First-principles data

When a neutral Y vacancy (next to 3 Ge and 3 Te) in Y6Ge2BiTe3 (space group C2/m) (36-atom cell) is calculated with r2SCAN, the mean outward relaxation of the nearest neighbours around the defect is 0.057 Å and the displacement d_max of the most displaced host atom is 0.073 Å.

When the Zr_Ta (q = 0) defect in Zr₂TaRh (space group P4/mmm, tetragonal) (32-site supercell) is calculated with r2SCAN, the mean outward relaxation of the nearest neighbours around the defect is 0.021 Å and the displacement d_max of the most displaced host atom is 0.051 Å.

When the V_Y (q = 0) defect in La₃YGa₄ (space group P4/mmm, tetragonal) (32-site supercell) is calculated with r2SCAN, the mean outward relaxation of the nearest neighbours around the defect is -0.560 Å and the displacement d_max of the most displaced host atom is 0.569 Å.

When the V_Hf (q = 0) defect in Hf₂PdAl₃ (space group P6₃/mmc, hexagonal) (36-site supercell) is calculated with r2SCAN, the mean outward relaxation of the nearest neighbours around the defect is 0.006 Å and the displacement d_max of the most displaced host atom is 0.095 Å.

When a neutral Al-on-Sc antisite in Sc2Ga2AlN5 (space group C2/m) (30-atom cell) is calculated with HSE06, the mean outward relaxation of the nearest neighbours around the defect is -0.087 Å and the displacement d_max of the most displaced host atom is 0.111 Å.

When the Cu_Al (q = 0) defect (14-fold site) in Rh₄CuAl₃ (space group Pmmm, orthorhombic) (32-site supercell) is calculated with r2SCAN, the mean outward relaxation of the nearest neighbours around the defect is 0.000 Å and the displacement d_max of the most displaced host atom is 0.031 Å.

When the V_Nb (q = 0) defect in Rb₂NbCl₆ (space group Fm3̄m, cubic) (36-site supercell) is calculated with r2SCAN, the mean outward relaxation of the nearest neighbours around the defect is 0.341 Å and the displacement d_max of the most displaced host atom is 0.499 Å.

We ran r2SCAN on the V_N (q = 0) defect in Hf₆InN (space group R3̄, rhombohedral) (32-site supercell) and found that its mean outward relaxation of the nearest neighbours around the defect is -0.028 Å and its displacement d_max of the most displaced host atom is 0.057 Å.

When the Ge_Co (q = 0) defect in PdPtCo₂Ge₂ (space group P4mm, tetragonal) (24-site supercell) is calculated with r2SCAN, the mean outward relaxation of the nearest neighbours around the defect is 0.027 Å and the displacement d_max of the most displaced host atom is 0.278 Å.

When the V_Zn (q = 0) defect in RuAuZn₂ (space group P4/mmm, tetragonal) (32-site supercell) is calculated with r2SCAN, the mean outward relaxation of the nearest neighbours around the defect is -0.033 Å and the displacement d_max of the most displaced host atom is 0.134 Å.

When the V_Ir (q = 0) defect in SrCaIr₂Si₂ (space group P4mm, tetragonal) (24-site supercell) is calculated with r2SCAN, the mean outward relaxation of the nearest neighbours around the defect is -0.189 Å and the displacement d_max of the most displaced host atom is 0.233 Å.

When the V_Si (q = 0) defect in YNi₃Si₂ (space group P6₃/mmc, hexagonal) (36-site supercell) is calculated with r2SCAN, the mean outward relaxation of the nearest neighbours around the defect is -0.089 Å and the displacement d_max of the most displaced host atom is 0.447 Å.

When a neutral Ag vacancy (12-fold site) in Sc3Ag4Ge2 (space group P31m) (27-atom cell) is calculated with r2SCAN, the mean outward relaxation of the nearest neighbours around the defect is -0.220 Å and the displacement d_max of the most displaced host atom is 2.246 Å.

We ran r2SCAN on the Pt_Ga (q = 0) defect in Sr₃PtGa₃Ge₂ (space group P31m, trigonal) (27-site supercell) and found that its mean outward relaxation of the nearest neighbours around the defect is -0.109 Å and its displacement d_max of the most displaced host atom is 0.444 Å.

We ran r2SCAN+D3(BJ) on the V_In (q = 0) defect (site 5 of 7) in In₇GaSe₆S₂ (space group P1, triclinic) (32-site supercell) and found that its mean outward relaxation of the nearest neighbours around the defect is -0.404 Å and its displacement d_max of the most displaced host atom is 1.496 Å.

When the S_Sn (q = 0) defect in Ca₂SnS₄ (space group Pbam, orthorhombic) (28-site supercell) is calculated with r2SCAN, the mean outward relaxation of the nearest neighbours around the defect is -0.037 Å and the displacement d_max of the most displaced host atom is 0.746 Å.

When the V_O (q = 0) defect (site 1 of 6) in zinc(II) oxide (space group P3m1, trigonal) (36-site supercell) is calculated with r2SCAN, the mean outward relaxation of the nearest neighbours around the defect is -0.208 Å and the displacement d_max of the most displaced host atom is 0.288 Å.

When a neutral Pb-on-Ti antisite in Ba3Ti2PbO9 (space group P-3m1) (30-atom cell) is calculated with HSE06, the mean outward relaxation of the nearest neighbours around the defect is 0.123 Å and the displacement d_max of the most displaced host atom is 0.131 Å.

When the P_Cu (q = 0) defect in LaCu₄P₃ (space group P4/mmm, tetragonal) (32-site supercell) is calculated with r2SCAN, the mean outward relaxation of the nearest neighbours around the defect is -0.087 Å and the displacement d_max of the most displaced host atom is 0.252 Å.

We ran HSE06 on the Si_Ge (q = 0) defect in GeSi₅ (space group P6̄m2, hexagonal) (48-site supercell) and found that its mean outward relaxation of the nearest neighbours around the defect is -0.031 Å and its displacement d_max of the most displaced host atom is 0.039 Å.

When the Cu_Al (q = 0) defect in Y₂Cu₇Al (space group P4̄m2, tetragonal) (40-site supercell) is calculated with r2SCAN, the mean outward relaxation of the nearest neighbours around the defect is -0.021 Å and the displacement d_max of the most displaced host atom is 0.030 Å.

We ran r2SCAN+D3(BJ) on a neutral Se vacancy (site 7 of 8) in NbW2MoSe8 (space group Cm) (24-atom cell) and found that its mean outward relaxation of the nearest neighbours around the defect is -0.121 Å and its displacement d_max of the most displaced host atom is 0.158 Å.

When the v_Se (q = 0) defect (site 2 of 10) in Ta₃MoVSe₁₀ (space group R3m, rhombohedral) (45-site supercell) is calculated with r2SCAN+rVV10, the mean outward relaxation of the nearest neighbours around the defect is 0.383 Å and the displacement d_max of the most displaced host atom is 1.525 Å.

When the V_S (q = 0) defect (site 5 of 5) in HfTi₄S₁₀ (space group P3̄m1, trigonal) (45-site supercell) is calculated with r2SCAN+D3(BJ), the mean outward relaxation of the nearest neighbours around the defect is 0.005 Å and the displacement d_max of the most displaced host atom is 0.058 Å.

When the Se_S (q = 0) defect (site 1 of 4) in Cd₂SSe (space group R3m, rhombohedral) (48-site supercell) is calculated with HSE06, the mean outward relaxation of the nearest neighbours around the defect is 0.085 Å and the displacement d_max of the most displaced host atom is 0.094 Å.

When a neutral Si vacancy in Cu3Si (space group C2/m) (32-atom cell) is calculated with r2SCAN, the mean outward relaxation of the nearest neighbours around the defect is 0.007 Å and the displacement d_max of the most displaced host atom is 0.090 Å.

We ran PBEsol on a neutral Sb vacancy (site 1 of 2) in K2Sb2SeTe3 (space group P1) (32-atom cell) and found that its mean outward relaxation of the nearest neighbours around the defect is 0.059 Å and its displacement d_max of the most displaced host atom is 1.655 Å.

We ran PBEsol on the Hf_Ru (q = 0) defect (9-fold site) in Hf₃Ru₄Fe (space group P4/mmm, tetragonal) (32-site supercell) and found that its mean outward relaxation of the nearest neighbours around the defect is 0.075 Å and its displacement d_max of the most displaced host atom is 0.096 Å.

We ran r2SCAN on a neutral Ti-on-Al antisite in TiAgAl2 (space group P4/mmm) (32-atom cell) and found that its mean outward relaxation of the nearest neighbours around the defect is 0.006 Å and its displacement d_max of the most displaced host atom is 0.082 Å.

We ran r2SCAN+D3(BJ) on a neutral Se-on-S antisite (site 1 of 6) in Hf4ZrS6Se4 (space group P3m1) (45-atom cell) and found that its mean outward relaxation of the nearest neighbours around the defect is 0.042 Å and its displacement d_max of the most displaced host atom is 0.049 Å.

We ran r2SCAN on a neutral Co vacancy in CoAgCu4 (space group P4mm) (54-atom cell) and found that its mean outward relaxation of the nearest neighbours around the defect is -0.036 Å and its displacement d_max of the most displaced host atom is 0.067 Å.

When the Al_Ti (q = 0) defect (next to 2 Al and 10 Ti) in Ti₇Al (space group Fm3̄m, cubic) (32-site supercell) is calculated with r2SCAN, the mean outward relaxation of the nearest neighbours around the defect is -0.001 Å and the displacement d_max of the most displaced host atom is 0.027 Å.